Computed values

Formula; Symmetry; System; Method; Remark; Result
Pb16Zn4Ti3GeNb8O48; Cm; -; G0W0 with spin-orbit coupling; -; calculated energy gap 3.3 eV
monoclinic WCa3O6; P21/c; -; r2SCAN+U, scaled to measurement; -; r²SCAN+U emission energy E_em of Mn²⁺ 1.78 eV
monoclinic PdGeS3; C2/m; substitutional vanadium on the Ge site; r2SCAN+rVV10, against HSE06's band edges; -; "donor ionization energy 1.76 eV; acceptor charge transition level referenced to the VBM 1.63 eV; depth of the defect's deepest level from the nearer band edge 0.60 eV"
orthorhombic CuBaO2; Cmcm; -; r2SCAN; -; "largest atom-resolved magnetic moment 0.47 μ_B; μ_0M_s 0.00 T; energy by which FM order is favored over the best competing order -72 meV per magnetic atom"
rhombohedral ZrLaN2; R-3m; -; r2SCAN; -; formation energy per atom -1.8 eV per atom
orthorhombic PdCaSb; Pnma; (101) facet; r2SCAN; -; work function φ 3.1 eV
monoclinic MoY2O6; C2/c; -; HSE06; -; "calculated min. direct gap 3.67 eV; calculated band gap with SOC 3.64 eV; crystal density 5.36 g/cm^3; energy above the convex hull of competing phases -8 meV/atom"
orthorhombic SnSr2; Pnma; -; GLLB-SC; -; calculated GLLB-SC direct–fundamental gap difference 0.00 eV
rhombohedral ordered Mg0.5Hg0.5Te; R3m; -; r2SCAN+rVV10; -; formation energy per atom -0.6 eV per atom
BiSbS3; Pnma; -; HSE06+D3; -; calculated energy gap 1.6 eV
orthorhombic Ga2MgSiN4; Pmn21; -; a search for surface states (r2SCAN); may differ on a face or cut of like energy; "calculated part of the energy gap E_g taken up by surface states 0.73 eV; calculated band gap narrowing due to occupied surface states 0.32 eV; calculated intrusion of empty surface bands into the bulk gap 0.41 eV"
ZrFeCo; Imma; no spin; r2SCAN; -; cell volume per atom 13 Å³/atom
1T-SiTe2; -; (0001) facet; r2SCAN+D4; -; work function φ 5.0 eV
monoclinic AlPt3Fe2; C2/m; -; r2SCAN; -; formation energy per atom -0.6 eV per atom
Ca8Cr7AsF40; P-1; -; r2SCAN+U; -; cell volume per atom 14 Å³/atom
InNbO3; R-3; -; HSE06; -; "calculated min. direct gap 2.04 eV; calculated band gap with SOC 1.52 eV"
HfBr; R-3m; -; r2SCAN+D4; -; "crystal density 8.73 g/cm^3; energy above the convex hull of competing phases -106 meV/atom; density of states at the Fermi level 0.12 per eV per atom"
HgBeTe2; I-42d; -; DD-r2SCANH with spin-orbit coupling; -; calculated energy gap 1.7 eV
wolframite-type MoNiO4; P2/c; -; HSE06; -; net magnetic moment μ 0.0 μ_B/atom
orthorhombic Pr5Ge2Te2; Cmce; -; r2SCAN+rVV10; 4f moments left out; net magnetic moment μ 0.0 μ_B/atom
monoclinic VHfO4; P2/c; -; r2SCANh; the magnetic order is undecided; net magnetic moment μ 0.0 μ_B/atom
rhombohedral Al28C21P; R3; NM calculation; r2SCAN; -; formation energy per atom -0.1 eV per atom
orthorhombic AlSiCN; Pmn21; -; r2SCAN+rVV10; -; formation energy per atom -0.9 eV per atom
Fe2CoAl4; I4/mmm; (110) surface; r2SCAN; -; r²SCAN adsorption energy E_ads of molecularly adsorbed NH3 -0.63 eV